Calculated properties

Within SCAN, hexagonal Co6Ge6Hf in P6/mmm is found to have a density of states within about 0.4 eV of the Fermi level of 0.522 states/eV per atom.

Within PBEsol, triclinic CoCu4 in P-1 is found to have a density of states within about 0.4 eV of the Fermi level of 0.794 states/eV per atom and a largest spin moment on one atom of 1.433 μB.

tetragonal MnO2Pt in P4/mmm (in the PdMnO2 lattice) was studied in PBE, where its density of states within about 0.4 eV of the Fermi level equals 0.370 states/eV per atom and its largest spin moment on one atom equals 4.391 μB.

orthorhombic ordered TaMoGe0.5Si3.5 in Imm2 was studied in PBEsol, where its density of states within about 0.4 eV of the Fermi level equals 0.289 states/eV per atom.

MnFe7B4 in Cmm2 (+2.4% biaxial strain in the (001) plane) was studied in PBEsol, where its density of states within about 0.4 eV of the Fermi level equals 0.903 states/eV per atom, its spin polarisation near the Fermi level equals -5.15 %, its largest spin moment on one atom equals 1.825 μB, its energy relative to the unstrained cell equals 14.21 meV/atom and its mean in-plane stress, positive in tension equals 10.95 GPa.

orthorhombic Mg3Pd5 in Pbam (in the Pd5In3 lattice) was studied in PBE, where its density of states within about 0.4 eV of the Fermi level equals 0.376 states/eV per atom.

monoclinic Mo3S7SeV in Cm (+3.38% [001]/[010] shear strain) was studied in LDA (remark: doubtful), where its density of states within about 0.4 eV of the Fermi level equals 0.257 states/eV per atom.

monoclinic MoPt4RuSi6 in Pm was studied in PBEsol, where its density of states within about 0.4 eV of the Fermi level equals 0.287 states/eV per atom.

GeSi11C2 in R3m (-1.2% biaxial strain in the (0001) plane) was studied in GFN1-xTB (tight binding), where its density of states within about 0.4 eV of the Fermi level equals 0.137 states/eV per atom.

monoclinic CoNi2RuSi8 in P2/m was studied in LDA, where its density of states within about 0.4 eV of the Fermi level equals 0.257 states/eV per atom, its shear modulus (Hill average) equals 64.60 GPa and its Young's modulus (Hill average) equals 172.9 GPa.

Within r2SCAN, Mo2CuNiAl8 in P4/mmm (-2.4% biaxial strain in the (100) plane) is found to have a density of states within about 0.4 eV of the Fermi level of 0.190 states/eV per atom, an energy relative to the unstrained cell of 13.79 meV/atom and a mean in-plane stress, positive in tension of -5.453 GPa.

orthorhombic MoS8TaW2 in Pmm2 (+1.6% strain applied along the [100] axis) was studied in PBEsol, where its density of states within about 0.4 eV of the Fermi level equals 0.215 states/eV per atom.

orthorhombic CMoNbSi in Pmn2_1 was studied in AM05, where its density of states within about 0.4 eV of the Fermi level equals 0.568 states/eV per atom and its energy relative to the P3m1 order with 14% unlike pairs equals -3.036 meV/atom.

Within PBEsol, tetragonal Mo2O12ReW in I4mm is found to have a density of states within about 0.4 eV of the Fermi level of 0.139 states/eV per atom.

Within r2SCAN, orthorhombic ordered Hf0.5Zr0.5NbSi4 in Imm2 is found to have a density of states within about 0.4 eV of the Fermi level of 0.376 states/eV per atom.

rhombohedral Cu5Mo in R-3c was studied in PBE, where its density of states within about 0.4 eV of the Fermi level equals 0.760 states/eV per atom.

Within LAK, hexagonal C3GeSi4 in P6_3mc is found to have a density of states within about 0.4 eV of the Fermi level of 0.185 states/eV per atom.

cubic CaMg in Pm-3m was studied in MS2, where its density of states within about 0.4 eV of the Fermi level equals 0.798 states/eV per atom.

trigonal Mo2N3W in P-3m1 ((0001) plane strained biaxially by -0.8%) was studied in PBEsol, where its density of states within about 0.4 eV of the Fermi level equals 0.458 states/eV per atom, its energy relative to the unstrained cell equals 3.063 meV/atom and its mean in-plane stress, positive in tension equals -5.739 GPa.

Within LDA, tetragonal Ba3O9TaTi2 in P4/mmm (remark: doubtful) is found to have a density of states within about 0.4 eV of the Fermi level of 0.195 states/eV per atom.

Within PBEsol, trigonal Ag2CuIn in P3m1 (at 4 GPa) is found to have a density of states within about 0.4 eV of the Fermi level of 0.293 states/eV per atom.

Within PBEsol, tetragonal ClIn4La3 in I4/mcm is found to have a density of states within about 0.4 eV of the Fermi level of 0.447 states/eV per atom.

Within PBEsol, orthorhombic CN2NbTaV in Amm2 ((010) plane strained biaxially by +1.5%) is found to have a density of states within about 0.4 eV of the Fermi level of 0.297 states/eV per atom, an energy relative to the unstrained cell of 8.326 meV/atom and a mean in-plane stress, positive in tension of 8.378 GPa.

Within LDA, trigonal FNa2O8P in P3 (remark: doubtful) is found to have a density of states within about 0.4 eV of the Fermi level of 0.807 states/eV per atom.

Within r2SCAN, monoclinic ordered Hf0.5Zr0.5NbO4 in Pm is found to have a density of states within about 0.4 eV of the Fermi level of 0.380 states/eV per atom.

tetragonal B2Mo5Si in I4/mcm was studied in PBEsol, where its density of states within about 0.4 eV of the Fermi level equals 0.616 states/eV per atom.

Within LDA, CsCl-type HgMn (+3% biaxial strain parallel to (111), zero out-of-plane strain) is found to have a density of states within about 0.4 eV of the Fermi level of 0.714 states/eV per atom and a largest spin moment on one atom of 3.830 μB. Measurements on unstrained HgMn (Pm-3m) find an ordered moment of 3.9 μB (for Mn, neutron diffraction).

SrPbRu2O6 in Pmn21 was studied in PBE, where its density of states within about 0.4 eV of the Fermi level equals 0.529 states/eV per atom and its spin polarisation near the Fermi level equals -30.11 %.

Within WC, HfRu5N6 in P-6m2 is found to have a density of states within about 0.4 eV of the Fermi level of 0.465 states/eV per atom.

Ti2AlN3 in C2/m was studied in r2SCAN, where its density of states within about 0.4 eV of the Fermi level equals 0.250 states/eV per atom.

trigonal ordered Sn1.5Ge0.5C in P3m1 ((0001) plane strained biaxially by -3.6%) was studied in PBEsol, where its density of states within about 0.4 eV of the Fermi level equals 0.346 states/eV per atom and its mean in-plane stress, positive in tension equals -0.771 GPa.

Nb4CN3 in P3m1 was studied in PW91, where its density of states within about 0.4 eV of the Fermi level equals 0.422 states/eV per atom.